Crystal  Case  Method  Remark  Result
α-cristobalite SiO₂(101) with a single-silanol density of 4.9 nm⁻²  band of the bend of OH bonded to Hf and Si (one mode per cell) at the reacting site before the step O-HfCl3* + HCOOH → O-HfCl2(O2CH)* + HCl (earlier: HfCl4 binds at O-H and loses Cl as HCl), computational cell 1.6 nm² in area  PBEsol  not checked against measurements; rough, from few k-points  infrared intensity (per cell, summed over both in-plane directions) 110 km/mol
hydrogen-terminated silicon (100)-(2×1) with one hydrogen atom at each end of every dimer  band of the C-C stretch of CH bonded to two C and Ru (mixed with the bend of CH bonded to two C and Ru; C-C stretch of CH2 bonded to two C; the highest in wavenumber of 3 such; one mode per cell) at the reacting site after the step Si-H* + Ru(EtCp)(dmpd) → Si-Ru(EtCp)* + Hdmpd (dmpd = 2,4-dimethylpentadienyl), computational cell 1.2 nm² in area  r²SCAN+rVV10  not checked against measurements; the product may have lower forms  infrared intensity (per cell, field normal to the surface) 0.5 km/mol
(0001) face of beta-Si₃N₄ carrying 6.0 NH₂ sites and 6.0 NH sites per nm²  band of the bend of CH bonded to two C and Hf (the 5th highest in wavenumber of 5 such; 5 modes per cell) at the reacting site after the step N-H* + Hf(MeCp)2Me(OMe) → N-Hf(MeCp)2(OMe)* + CH4, computational cell 1.5 nm² in area  PBEsol  not checked against measurements; the product may have lower forms  infrared intensity (per cell, field normal to the surface) 20 km/mol
amorphous InGaZnO4 with 6.9 OH per nm²  band of the bend of OH bonded to two Zn (the lower in wavenumber of 2 such; one mode per cell) at the reacting site after the step O-H* + Si(OEt)4 → O-Si(OEt)3* + EtOH, 1.2 nm² cell  PBEsol  not checked against measurements; one small patch, and a learned potential made the glass; the product may have lower forms  infrared intensity (per cell, field normal to the surface) 1.2 km/mol